Calculated properties

A vacancy–Be defect pair (VO–BeGa) in β-Ga₂O₃ [C2/m] (charge 0, spin 1/2, on the Ga site with 4 O at a mean 1.84 Å and the O site with 3 Ga at a mean 1.91 Å, about Cs symmetry, nucleus: Ga with 6 O at 1.93 to 2.12 Å, 3.08 Å from the atom with the most spin, mean of 2 alike) was studied in PBEsol on HSE06 geometries (remark: this charge is never the stable one; the isotropic part lacks core polarization), where its gallium-69 contact hyperfine constant equals 73.9 MHz and its dipolar hyperfine coupling T(⁶⁹Ga) (A∥ = A_iso + 2T) equals 0.63 MHz.
F on N's site next to Fe on Ga's site in wurtzite GaN [P63mc] (charge +1, spin 2, about Cs symmetry, nucleus: Ga with 4 N at 1.92 to 1.96 Å, 3.21 Å from the atom with the most spin, mean of 2 alike) was studied in PBEsol on HSE06 geometries (remark: the isotropic part lacks core polarization), where its gallium-69 contact hyperfine constant equals 15.9 MHz and its dipolar hyperfine coupling T(⁶⁹Ga) (A∥ = A_iso + 2T) equals 1.46 MHz.